Calculated properties

We ran the study of a defect in HSE06 (on r²SCAN+rVV10's structures) on Ba at the Cs position (Ba(Cs)) in cubic ordered CsI₀.₅Br₀.₅ (#225) and found that its depth of the donor level below the conduction band minimum calculated with HSE06 is 0.30 eV and its deepest defect level from the nearest band edge (HSE06) is 0.30 eV.
We ran the study of a defect in HSE06 (on r²SCAN+rVV10's structures) on F at the O position (F(O)) in orthorhombic SiOS (#19) and found that its depth of the donor level below the conduction band minimum calculated with HSE06 is 2.58 eV, its defect acceptor charge transition level (CTL) relative to E_V from the HSE06 hybrid functional is 3.03 eV and its deepest defect level from the nearest band edge (HSE06) is 2.58 eV.
When Ba on Cs's site in Cs2PtH6 (Fm-3m) is calculated with the study of a defect in HSE06 (on r²SCAN's structures), the depth of the donor level below the conduction band minimum calculated with HSE06 is 0.48 eV and the deepest defect level from the nearest band edge (HSE06) is 0.48 eV.